r2SCAN run on tetragonal Pd3Al (P4/mbm), neutral hydrogen at an interstitial site (H_i), 32-atom host supercell, Al-rich regime (remark: doubtful) finished: formation energy = -0.2 eV
PBEsol run on tetragonal Mg2ZnGa9 (P4/mmm), neutral magnesium self-interstitial (Mg_i), 24 atoms per supercell, pure elements as reference (remark: doubtful) finished: formation energy = 0.1 eV
PET-OMAD-S (machine-learned potential) run on orthorhombic InGaSSe (Pmn2_1), neutral sulfur vacancy (VS), 32 atoms per supercell, pure elements as reference finished: formation energy = 2.2 eV
PBEsol run on hexagonal CuGe (P6_3/mmc), neutral copper vacancy (VCu), 32-atom host supercell, Ge-rich regime finished: formation energy = 0.7 eV
AM05 run on Ga6PAs2Sb3 (P3m1), neutral Sb-on-P antisite, 48-atom cell, from the pure elements (remark: doubtful: it includes the strain energy of another functional's geometry) finished: formation energy = 0.3 eV
HSE06 run on Ti2Pt2Pd (P4/mbm), neutral Pd vacancy, 30-atom cell, from the pure elements (remark: doubtful: it includes the strain energy of another functional's geometry) finished: formation energy = 2.7 eV
r2SCAN run on cubic ScZrRu2 (Fm-3m), neutral ruthenium vacancy (VRu), 32 atoms per supercell, pure elements as reference finished: formation energy = 2.1 eV
r2SCAN run on monoclinic Mg3Cd2HgS6 (Cm), neutral cadmium vacancy (VCd) (site 2 of 2), 36 atoms per supercell, pure elements as reference finished: formation energy = 4.7 eV
PBEsol run on tetragonal Ba2InGa7 (P-4m2), neutral barium vacancy (VBa), 30 atoms per supercell, pure elements as reference (remark: doubtful) finished: formation energy = 3.2 eV
MACE-MPA-0 (machine-learned potential) run on rhombohedral ZrMoN2 (R-3), neutral zirconium vacancy (VZr) (site 2 of 2), 48 atoms per supercell, pure elements as reference finished: formation energy = 3.0 eV
SCAN+rVV10 run on monoclinic Ag3Al5 (P2/m), neutral silver vacancy (VAg) (next to 6 Ag and 6 Al), 32-atom host supercell, Ag-rich regime (remark: doubtful: it includes the strain energy of another functional's geometry) finished: formation energy = 0.9 eV
r2SCAN run on orthorhombic Y3WO7 (C222_1), neutral yttrium-on-tungsten antisite defect (YW), 44 atoms per supercell, pure elements as reference finished: formation energy = -5.5 eV
PET-OMat-S (machine-learned potential) run on hexagonal MgRh6Si4 (P-6m2), neutral silicon-on-rhodium antisite defect (SiRh) (5-fold site), 33 atoms per supercell, pure elements as reference finished: formation energy = 1.2 eV
PET-OMat-S (machine-learned potential) run on monoclinic Sc4InAl2N7 (Cm), neutral indium-on-aluminum antisite defect (InAl) (site 2 of 2), 42 atoms per supercell, pure elements as reference finished: formation energy = 3.1 eV
r2SCAN run on Hf2SnSb3 (P-4m2), neutral Sb vacancy (8-fold site), 24-atom cell, from the pure elements finished: formation energy = 0.6 eV
r²SCAN+SOC run on tetragonal Sr2AgCu3P4 (P-4m2), neutral silver self-interstitial (Ag_i), 30 atoms per supercell, pure elements as reference (remark: doubtful: it includes the strain energy of another functional's geometry) finished: formation energy = 2.1 eV
LDA run on trigonal W2SSe2Te (P3m1), neutral selenium-on-tungsten antisite defect (SeW) (next to 3 S and 3 Se), 24 atoms per supercell, pure elements as reference (remark: doubtful: it includes the strain energy of another functional's geometry) finished: formation energy = 4.5 eV
GAM run on tetragonal Ti4AgIn3 (I4/mmm), neutral indium vacancy (VIn) (next to 4 In and 8 Ti), 32 atoms per supercell, pure elements as reference (remark: doubtful: it includes the strain energy of another functional's geometry) finished: formation energy = 3.0 eV
vdW-DF2 run on tetragonal Y2Pt3AuAl4 (P-4m2), neutral gold-on-yttrium antisite defect (AuY), 30 atoms per supercell, pure elements as reference (remark: doubtful: it includes the strain energy of another functional's geometry) finished: formation energy = 2.3 eV
r2SCAN run on rhombohedral La2CoSi (R3m), neutral silicon vacancy (VSi), 28 atoms per supercell, pure elements as reference finished: formation energy = 2.9 eV
MACE-MPA-0 (machine-learned potential) run on monoclinic Ga4AlAs2Sb3 (Cm), neutral gallium-on-antimony antisite defect (GaSb) (site 2 of 3), 30 atoms per supercell, pure elements as reference finished: formation energy = 0.7 eV
PBEsol run on monoclinic SrY2Te4 (P2/m), neutral strontium vacancy (VSr), 28 atoms per supercell, pure elements as reference finished: formation energy = 4.7 eV
PBEsol run on trigonal BaGaGeH (P3m1), neutral gallium vacancy (VGa), 36 atoms per supercell, pure elements as reference finished: formation energy = 2.9 eV
LDA run on trigonal Hf2Ni3CuAl2 (P3m1), neutral aluminum-on-nickel antisite defect (AlNi) (next to 3 Al, 4 Hf and 4 Ni), 32 atoms per supercell, pure elements as reference (remark: doubtful: it includes the strain energy of another functional's geometry) finished: formation energy = 0.5 eV